Simulation summary

[r2SCAN meta-GGA] WMo2Al8 [C2/m, #12], (100) surface plane, 4.5 Å thick film: WF = 4.06 eV